SrVF6 in No. 2 | r²SCAN+U | elastic constant (C44): 31.1 GPa | elastic constant (C55): 32.3 GPa | elastic constant (C66): 24.9 GPa | elastic constant (C14): 3.4 GPa | elastic constant (C15): -2.3 GPa | elastic constant (C16): -1.7 GPa
Ba2MgHfS5 in No. 36 | r²SCAN+rVV10 | elastic constant (C11): 107 GPa | elastic constant (C12): 27.6 GPa | elastic constant (C13): 35.7 GPa | elastic constant (C22): 64.4 GPa | elastic constant (C23): 36.8 GPa | elastic constant (C33): 68.0 GPa
CaRu2Al10 in No. 63 | r²SCAN | elastic constant (C11): 216 GPa | elastic constant (C12): 59.3 GPa | elastic constant (C13): 63.9 GPa | elastic constant (C22): 249 GPa | elastic constant (C23): 58.5 GPa | elastic constant (C33): 210 GPa
Ca3Ni8Ga in No. 160 | r²SCAN | elastic constant (C11): 167 GPa | elastic constant (C12): 86.6 GPa | elastic constant (C13): 78.9 GPa | elastic constant (C33): 193 GPa | elastic constant (C44): 34.6 GPa | elastic constant (C14): -3.2 GPa
AuSeO3 in No. 2 | r²SCAN+rVV10 | elastic constant (C24): 3.8 GPa | elastic constant (C25): -5.1 GPa | elastic constant (C26): -7.2 GPa | elastic constant (C34): -3.1 GPa | elastic constant (C35): 3.1 GPa | elastic constant (C36): 0.9 GPa
La3Mg2Pt2AuIn in No. 38 | r²SCAN | elastic constant (C11): 112 GPa | elastic constant (C12): 68.8 GPa | elastic constant (C13): 70.0 GPa | elastic constant (C22): 103 GPa | elastic constant (C23): 50.6 GPa | elastic constant (C33): 103 GPa
ZrAgInGa in Pmmm | r²SCAN | elastic constant (C44): 60.8 GPa | elastic constant (C55): 55.9 GPa | elastic constant (C66): 67.1 GPa
CuNiS4 in No. 15 | r²SCAN+rVV10 | elastic constant (C46): -3.2 GPa
edgarbaileyite (Hg6Si2O7) | r²SCAN | elastic constant (C44): 17.8 GPa | elastic constant (C55): 43.7 GPa | elastic constant (C66): 21.8 GPa | elastic constant (C15): 76.2 GPa | elastic constant (C25): 8.9 GPa | elastic constant (C35): 25.3 GPa
Sr2VO4Cl in No. 57 | r²SCAN | elastic constant (C11): 106 GPa | elastic constant (C12): 33.0 GPa | elastic constant (C13): 13.1 GPa | elastic constant (C22): 125 GPa | elastic constant (C23): 36.3 GPa | elastic constant (C33): 109 GPa
Ba2Cu4Sb3As in No. 115 | r²SCAN | elastic constant (C11): 98.7 GPa | elastic constant (C12): 50.6 GPa | elastic constant (C13): 47.2 GPa | elastic constant (C33): 103 GPa | elastic constant (C44): 35.2 GPa | elastic constant (C66): 31.4 GPa
Ba2Co(SeO3)2Cl2 in No. 58 | r²SCAN+U | elastic constant (C11): 82.5 GPa | elastic constant (C12): 42.9 GPa | elastic constant (C13): 32.2 GPa | elastic constant (C22): 64.2 GPa | elastic constant (C23): 41.5 GPa | elastic constant (C33): 117 GPa